DFT results

With r2SCAN, we obtain for B₆Ni₃Pt₆Sr₂ (space group P6/mmm, No. 191) a formation energy per atom of -0.41 eV per atom.
With r2SCAN, we obtain for InAl3O6 (space group P21/m) a ρ of 4.60 g/cm³, an energy above the convex hull of competing phases of 55 meV atom⁻¹ and an E_coh of 5.91 eV per atom.
With r2SCAN+U+rVV10, we obtain for Fe₂LuO₄ (space group P2/m, No. 10) a formation energy per atom of -2.42 eV per atom.
Calculations on ZrCu5 (space group F-43m) with r2SCAN yield a volume of 13.2 Å³/atom.
Calculations on strontium perrhenate (space group I4/m, No. 87) with HSE06 yield a calculated lowest direct bandgap of 5.78 eV.
With r2SCAN, we obtain for Sc5NiSi2 (space group Cmcm) a magnetization M of 0.00 μB per atom.
Calculations on NiFeO(PO4) (space group C2/c) with HSE06 yield a Heyd–Scuseria–Ernzerhof (HSE06) energy gap Eg of 3.12 eV.
Calculations on Cr3MnZnB5 (space group Cmcm) with r2SCAN yield a volume of 8.8 Å³/atom.
Calculations on ClLuS (space group Pmmn, No. 59) with r2SCAN yield a magnetization M of 0.00 μB per atom.
Calculations on FO₃TaZn (space group P1̄, No. 2) with r2SCAN+rVV10 yield a ρ of 7.52 g/cm³, an energy above the convex hull of competing phases of 13 meV atom⁻¹ and an E_coh of 6.01 eV per atom.
Calculations on Ti2AsTe2 (space group P-3m1) with r2SCAN+D4 yield a ρ of 6.01 g/cm³, an energy above the convex hull of competing phases of -2 meV atom⁻¹ and an electronic DOS g(EF) of 0.44 per eV per atom.
Calculations on MnRhGe (space group Pnma) with r2SCAN yield a ρ of 8.57 g/cm³, an energy above the convex hull of competing phases of 23 meV atom⁻¹, an E_coh of 4.69 eV per atom and an electronic DOS g(EF) of 0.26 per eV per atom.
With r2SCAN, we obtain for Tl-2212 (TBCCO-2212) a magnetization M of 0.00 μB per atom.
Calculations on LaRe3B2 (space group P6/mmm) with r2SCAN yield a formation energy per atom of -0.07 eV per atom.
Calculations on AlBBaO₄ (space group F4̄3m, No. 216) with r2SCAN yield a magnetization M of 0.00 μB per atom.
With r2SCAN, we obtain for GaInTe₂ (space group Cmc2₁, No. 36) a volume of 34.7 Å³/atom.
Calculations on Be₂MnO₃ (space group Imm2, No. 44) with HSE06 yield a calculated lowest direct bandgap of 4.68 eV.
With r2SCAN, we obtain for CsFeTe₂ (space group I4̄m2, No. 119) a ρ of 5.11 g/cm³ and an E_coh of 3.07 eV per atom.
Experimentally, UB12 (Fm-3m) has a density of 5820 kg/m³ (UB12 type). Calculations on uranium dodecaboride (space group Fm3̄m, No. 225) with r2SCAN yield a ρ of 5.93 g/cm³, an energy above the convex hull of competing phases of -61 meV atom⁻¹, an E_coh of 6.41 eV per atom and an electronic DOS g(EF) of 0.28 per eV per atom.
Calculations on Hg₃S₂ (space group P3₂21, No. 154) with HSE06+D3 yield a magnetization M of 0.00 μB per atom.
Calculations on Eu₂O₂Se (space group P3̄m1, No. 164) with r2SCAN yield a ρ of 7.39 g/cm³, an E_coh of 5.29 eV per atom and an electronic DOS g(EF) of 0.83 per eV per atom.
Measurements on KAlO2 (Pbca) find a formation enthalpy of -2.956 eV/atom (298 K). Calculations on potassium metaaluminate (space group I4̄2d, No. 122) with HSE06 yield a formation energy per atom of -2.65 eV per atom.
Calculations on AgBi₂Li₅ (space group I4̄2d, No. 122) with PBE yield a volume of 19.4 Å³/atom.
Calculations on B₂MnW₂ (space group P4/mbm, No. 127) with PBEsol yield a ρ of 14.19 g/cm³ and an electronic DOS g(EF) of 0.44 per eV per atom.